Computed values

rocksalt strontia, -0.5% (111) biaxial strain by PBEsol+D3(BJ) => conduction-band effective mass 0.49 m₀; vs measured: unstrained SrO (Fm-3m): electron mass = 0.77 m_e (polaron, Hall mobility)